L12 CdPt3, +1.6% biaxial strain in the (001) plane by DFT-r2SCAN => lowest optical-branch frequency at the BZ center (negative for an imaginary mode) 99.05 cm-1
rhombohedral NiLa2Te (R-3m) by HSE03 => lowest optical-branch frequency at the BZ center (negative for an imaginary mode) 57.50 cm-1